DFT results

Compound & Symmetry & Case & Functional & Result \\
\hline
ScCoGa5 & P4/mmm & (102) surface, no spin & r2SCAN meta-GGA & electron work function 4.36 eV \\
HgCdTe2 & No. 115 & interstitial N atom & r²SCAN+rVV10, against HSE06's band edges & donor level below the CBM 0.27 eV; distance of the deepest charge transition level from the closer band edge 0.27 eV \\
Ba2Pt4As2P & No. 119 & - & r2SCAN meta-GGA & atomic volume 21.3 Å³ per atom \\
ZnIn2GeN4 & Pmn21 & - & r2SCAN meta-GGA & theoretical density 6.56 g/cm^3; energy above the convex hull of competing phases 21 meV per atom; energy of cohesion 3.84 eV per atom \\